{"compound": "strontium iridium phosphide (SrIrP)", "space_group": "I4₁md, No. 109", "method": "r2SCAN", "atomic volume [Å³ per atom]": 20.8}
{"compound": "BeCaHP", "space_group": "P3m1, No. 156", "method": "HSE06", "atomic volume [Å³ per atom]": 13.5}
{"compound": "Br₂Si", "space_group": "Pnma, No. 62", "method": "optB86b-vdW", "mass per unit volume [g/cm^3]": 3.22, "ΔE vs. competing phases [meV atom⁻¹]": 35}
{"compound": "CdO₇STc₂", "space_group": "P3m1, No. 156", "method": "r2SCAN", "mass per unit volume [g/cm^3]": 3.49, "ΔE vs. competing phases [meV atom⁻¹]": 262, "atomization energy per atom [eV/atom]": 4.62}
{"compound": "silver iron selenide (AgFeSe₂)", "space_group": "Pmc2₁, No. 26", "method": "r2SCAN, averaged at 300 K", "direction-averaged hole mass [m₀]": 0.94}
{"compound": "sodium copper sulfide (NaCu₂S₂)", "space_group": "R3̄m, No. 166", "method": "r2SCAN", "atomic volume [Å³ per atom]": 18.0}
{"compound": "lutetium platinum telluride (Lu₅PtTe₄)", "space_group": "C2/m, No. 12", "method": "r2SCAN+rVV10, for the best-conducting or the mean polarisation", "lowest plasmon energy for the most conductive or the average polarisation [eV]": 15.84}
{"compound": "Hf2SbN2", "space_group": "I4/mmm", "method": "PBE", "mass per unit volume [g/cm^3]": 9.47, "ΔE vs. competing phases [meV atom⁻¹]": 187, "atomization energy per atom [eV/atom]": 6.35, "total density of states (TDOS) at EF [per eV per atom]": 0.12}